First-principles data

Compound, Symmetry, Case, Method, Remark, Density of states within about 0.4 eV of the Fermi energy [states/eV per atom]
MoN (molybdenum mononitride), P6₃/mmc, -, PW91, -, 0.405
Pt2GeSi, P21/m, "Zn substituting for Pt (site 2 of 2), 25% Zn", PBEsol, -, 0.282
Li5Sn2, R-3m, -, PBE, -, 0.180
In5GaAs6, Amm2, "neutral In vacancy (next to 6 As), 24-atom cell", r2SCAN, -, 0.314
TaSi₅C₆, P3m1, -, PBE, "doubtful: the average over energy may be far from the value at the Fermi level itself, and can even change the other way", 0.182
Ti₂Hf₂P₃, R3, "neutral Vac_Hf (next to 6 P and 3 Ti), 28-atom supercell", PBE, -, 0.582
ordered In₀.₅Ga₀.₅Bi, R3m, -, PBE, -, 0.129
Nb₅Se₄, I4/m, "neutral Vac_Nb (12-fold site), 27-atom supercell", PBEsol, -, 0.590